PBEsol predicts that Cu substituting for Pt (next to 4 Co and 8 Fe) in Fe4CoPt3 (C2/m) (1 in 12) has a DOS within ~0.4 eV of E_F of 0.901 states/eV per atom, a spin polarization near E_F of -32.32 %, a net magnetic moment of the simulation cell (spin only) of 53.53 Bohr magnetons and a maximum atom-resolved spin moment of 2.788 Bohr magnetons.

r2SCAN+rVV10 predicts that La4P3F (No. 65) has a DOS within ~0.4 eV of E_F of 0.399 states/eV per atom.

HSE06 predicts that Ge5Se6 (No. 12) has a DOS within ~0.4 eV of E_F of 0.334 states/eV per atom.

r2SCAN predicts that Sn substituting for Ga in Ba3Ga2Si4 (C2/m) (1 in 6) has a DOS within ~0.4 eV of E_F of 0.405 states/eV per atom.